First-principles data

Q: What does ωB97X-D3(BJ) give for the gas-phase silylation MoO2F2 + Si2Cl6 → MoO2(SiCl3)F + SiCl3F (remark: a species has a lower, rearranged form)?
A: The Mo–Si internuclear separation for the new bond in the first-listed product is 2.54 Å, the Mo–Si Mayer bond order in the first product (new bond) is 0.90 and the q_Hirshfeld(Mo) in product 1 is 0.87 e.

Task: estimate the r2SCAN result for substitutional K in copper (Cu) in Fm3̄m, No. 225.
Answer: Bader charge on K 0.54 e, atomic magnetic moment of potassium 0 Bohr magnetons, trace of the relaxation volume tensor 17.3 Å3 and minimum K-Cu distance 2.70 Å

Task: estimate the r2SCAN+rVV10 result for HfS2 in P-3m1 (1T polytype, in tension along [0001], other stresses relaxed).
Answer: minimum phonon frequency over q-points commensurate with a small supercell at a tensile strain of 8.8% (excluding acoustic modes at Γ, imaginary given as negative) 0.35 THz

Task: estimate the r2SCAN ΔSCF on HSE06 geometries result for a Si atom (bonded to 3 O at 1.65 to 1.66 Å and 1 Si at 2.49 Å; 1.4 Å from the defect's centre; 2.8 Å into the amorphous SiO2 from the Si/SiO2 interface at the channel's lower face) at an O vacancy (charge 0; 1.7 Å into the amorphous SiO2 from the SiO2/Hf0.5Zr0.5O2 interface nearest the channel's lower face) in a stack of Hf₀.₅Zr₀.₅O₂ on Si(001) with an interfacial SiO₂ layer (remark: atoms' shifts narrowly missed their lab check; one small model of the interface; a final state kept from drawing electrons into an empty level; the frozen core made Si's shifts 12% too large in test molecules; includes this model's interface dipole).
Answer: Si 2p core-level shift relative to the mean binding energy inside defect-free Si 3.69 eV